The (112̄0) surface of LiAgCl₂ [R3̄m, no. 166] (film thickness 5.6 Å) was studied in PET-MAD-S 1.6 (machine-learned potential), where its surface energy equals 0.39 J/m².
Within PBEsol, Al substituting for Ge (site 3 of 5) in Ge5SiN8 [Pm] (20% Al) is found to have a lattice constant a of 8.056 Å, a lattice constant b of 3.047 Å, a lattice constant c of 8.005 Å, a mean distance from the doped site to its 4 nearest neighbours of 1.857 Å and a change in volume per atom of 0.728 %.
The (111) surface of vacancy-ordered double perovskite Rb₂SnBr₆ [Fm3̄m, no. 225] (film thickness 18.4 Å) was studied in r2SCAN, where its electron affinity equals 4.80 eV.
Within LDA, the (100) surface of Ga₃AsSb₂ [I4̄m2, no. 119] (film thickness 8.5 Å) is found to have an electron affinity of 4.38 eV.
The (101̄0) surface of wurtzite HgS [P6₃mc, no. 186] (film thickness 14.7 Å) was studied in PBE+rVV10L, where its electron affinity equals 5.30 eV.
Within revTPSS, the (100) surface of TiSiO₄ [Cmmm, no. 65] (film thickness 15.6 Å) is found to have an ionization potential of 7.53 eV.
Within r2SCAN, an I atom occupying a Te lattice site (site 3 of 3) in a sheet of Hf₂Te₃S₃ (biaxially strained in plane by +1%, doped at 1 in 12) is found to have a work function of 4.88 eV.
Measurements on Au (Fm-3m) find a mean surface energy of 1.41 J/m² (near melting point). Within MACE-MPA-0 (machine-learned potential), the (110) surface of Au [Im-3m] (4.6 Å film) is found to have a surface energy of 0.76 J/m².
Within HSE06+D3(BJ), the (110) surface of 3C-SiC (15.4 Å layer with hydrogen surface passivation) is found to have an electron affinity of 3.11 eV.
Within r2SCAN+rVV10, a Ni atom occupying a Co lattice site in YCoGa₅ [P4/mmm, no. 123] (1 in every 4 substituted) is found to have a density of states within about 0.4 eV of the Fermi level of 0.297 states/eV per atom.
Within r2SCAN, a Sr atom occupying a Cs lattice site in CsOs₂O₆ [I4₁/amd, no. 141] (1 in every 4 substituted) is found to have a density of states within about 0.4 eV of the Fermi level of 0.556 states/eV per atom.
BaNCSCl [P2₁/m, no. 11] was studied in HSE06@PBE, where its calculated smallest direct gap equals 5.380 eV.
Within PET-MAD-S 1.6 (machine-learned potential), a neutral vacancy on the Se sublattice in Mg₂SSe [C2/m, no. 12] (-2.4% biaxial strain in the (112̄0) plane (cubic {110}), 72-atom supercell, referenced to the pure elements) is found to have a defect formation energy of 2.99 eV.
Within PBEsol, the (110) surface of CoFe [Pm3̄m, no. 221] (film thickness 11.9 Å) is found to have a surface energy of 2.61 J/m².
As measured, SnO (P4/nmm) has an ionisation energy of 4.65 eV (film, p-type, measured in air, photoelectron spectroscopy in air). An atomically thin sheet of alpha-SnO (2-layer slab) was studied in optB88-vdW, where its ionization potential equals 4.73 eV.
Within PBEsol, a neutral vacancy on the Ru sublattice (next to 4 Nb and 8 Ru) in TaNbRu₆ [P4/mmm, no. 123] (32-atom cell, chemical potentials of the pure elements) is found to have a defect formation energy of 2.57 eV.